crystal	space group	system	theory	remark	result
AgZnInTe3	Cm	-	PET-MAD corrected by r2SCAN+rVV10, by classical dynamics	an upper limit	logarithm of the silver tracer diffusion coefficient D* (or its upper limit) in the pristine crystal at 600 K -8.26 log₁₀ of cm²/s; log10 partial ionic conductivity of silver at 600 K with no defects introduced (DFT-corrected force-field MD, value or upper bound) -4.08 S/cm
Ag14Sb12O37	R3, no. 146	element: Ag, temperature: 600, vacancies: 0	PET-MAD corrected by r2SCAN, by classical dynamics	-	logarithm of the silver tracer diffusion coefficient D* (or its upper limit) in the pristine crystal at 600 K -5.19 log₁₀ of cm²/s; log10 partial ionic conductivity of silver at 600 K with no defects introduced (DFT-corrected force-field MD, value or upper bound) -0.15 S/cm; activation energy for Ag diffusion in the perfect crystal from MD with a DFT-corrected potential 0.13 eV
Ag4CdGe2S7	Cc	-	PET-MAD corrected by r2SCAN, by classical dynamics	an upper limit	logarithm of the silver tracer diffusion coefficient D* (or its upper limit) in the pristine crystal at 600 K -8.39 log₁₀ of cm²/s; log10 partial ionic conductivity of silver at 600 K with no defects introduced (DFT-corrected force-field MD, value or upper bound) -3.60 S/cm
Ag7S4	P2_1, no. 4	element: Ag, temperature: 600, vacancies: 0	PET-MAD corrected by r2SCAN, by classical dynamics	-	logarithm of the silver tracer diffusion coefficient D* (or its upper limit) in the pristine crystal at 600 K -4.77 log₁₀ of cm²/s; activation energy for Ag diffusion in the perfect crystal from MD with a DFT-corrected potential 0.12 eV